Calculated properties

formula  space group  case  theory  remark  largest lasting moment of a d shell in the paramagnet [μB]  largest instantaneous moment of a d shell [μB]
(100)-oriented CaMn2NP surface  Cmcm  7.1 Å film  PBEsol+DMFT  -  3.523  3.704
CsGdMnSe3  Cmcm  -  PBEsol+DMFT  not the ground state  4.688  4.722
CuAl2-type iron digermanide  -  Zr on the Fe site (ZrFe), 1 in 8  PBEsol+DMFT  -  1.255  2.026
rhombohedral LaAlO3  R-3c  V substituting for La, 1 in 8  PBEsol+DMFT  -  1.983  2.177